Formula & System & Functional & Remark & E$_{seg}$ at the most stable segregation site, relative to an interstitial site in bulk Cu (negative if bound) [eV] \\
\hline
oxygen at the coincidence-lattice interface between the (111) face of Cu and the (110) face of Mo & areal solute density 1/1.11 nm⁻², commensurate 10:8 surface cells, θ = 5.3°, ε(Mo) = 0.3%, -1.7% & GGA-PBEsol & not checked against measurements; an idealized interface, with no sites tried inside the Mo & -1.69 \\
N segregated at the Σ7 (321)[$\bar{1}$11] symmetric tilt grain boundary in fcc Cu & 0.96 nm² per solute atom & RPBE & the same calculation in r2SCAN missed its lab check & -0.46 \\